DFT results

| formula | system | theory | remark | passivation energy relative to molecular O2 and N2, E_F at Al0.25Ga0.75N mid-gap, negative when exothermic [eV] |
|---|---|---|---|---|
| N dangling bond backed by two Ga and one Al, with the N replaced by O, near the Si3N4/polar Al0.25Ga0.75N interfaces | 1.0 Å deep in Al0.25Ga0.75N, interface 2, N-face (000-1) Al0.25Ga0.75N/Si3N4 | HSE06 | one site in one model; the defect moves or rebonds away from this site; not checked against measurements | -3.71 |